First-principles data

Within TM, SnHgCu2Se2Te2 (space group Fmm2, orthorhombic) is found to have a D(E) averaged from about 0.4 eV below to about 0.4 eV above EF of 0.180 states/eV per atom. Ag4Al3 (space group R3) was studied in MS1, where its D(E) averaged from about 0.4 eV below to about 0.4 eV above EF equals 0.295 states/eV per atom. Within r2SCAN meta-GGA, substitutional gallium on the germanium site (GaGe) in CuZrGe (space group I4/mmm, tetragonal) (dopant: Ga, 25%) is found to have a D(E) averaged from about 0.4 eV below to about 0.4 eV above EF of 0.421 states/eV per atom. Neutral oxygen at an interstitial site (O_{i}) in Ni5Pt3GeSi3 (space group Pm, monoclinic) (supercell size: 24 atoms) was studied in HSE06 hybrid DFT, where its D(E) averaged from about 0.4 eV below to about 0.4 eV above EF equals 0.182 states/eV per atom. A neutral vanadium-site vacancy (v_{V}) (next to 8 Ru and 6 V) in Ru6V5Si (space group Cmmm, orthorhombic) (supercell size: 36 atoms) was studied in optB86b-vdW, where its D(E) averaged from about 0.4 eV below to about 0.4 eV above EF equals 0.952 states/eV per atom. Within OFR2, neutral tantalum on the zirconium site (TaZr) in Ta2ZrN4 (space group Cmcm, orthorhombic) (supercell size: 42 atoms) is found to have a D(E) averaged from about 0.4 eV below to about 0.4 eV above EF of 0.322 states/eV per atom. Within r²SCAN+rVV10, substitutional arsenic on the bismuth site (AsBi) in ordered Cs0.5K0.5PbBi (space group Cm, monoclinic) (1-in-12 replacement) is found to have a D(E) averaged from about 0.4 eV below to about 0.4 eV above EF of 0.096 states/eV per atom. Within LAK, Pd2Li (space group Fd-3m, cubic) is found to have a D(E) averaged from about 0.4 eV below to about 0.4 eV above EF of 0.437 states/eV per atom. A neutral nickel-site vacancy (VNi) (site 3 of 5) in GaNi14Cr (space group P4/mmm, tetragonal) (supercell size: 32 atoms) was studied in r2SCAN meta-GGA, where its D(E) averaged from about 0.4 eV below to about 0.4 eV above EF equals 1.096 states/eV per atom, its spin polarization around the Fermi energy equals -43.42 %, its net spin magnetic moment per cell equals 22.34 Bohr magnetons and its largest on-site spin moment equals 2.793 Bohr magnetons. Within r2SCAN meta-GGA, substitutional carbon on the nitrogen site (CN) in RhCaN (space group P4/mmm, tetragonal) (1-in-8 replacement) is found to have a D(E) averaged from about 0.4 eV below to about 0.4 eV above EF of 0.429 states/eV per atom. Within DFT-LDA, Nb substituting for Ta in TaPt2Se6 (space group P-3m1) (1 in 4) is found to have a D(E) averaged from about 0.4 eV below to about 0.4 eV above EF of 0.297 states/eV per atom. Within BEEF-vdW, In5Ti2Zr (space group I4/mmm, tetragonal) is found to have a D(E) averaged from about 0.4 eV below to about 0.4 eV above EF of 0.601 states/eV per atom.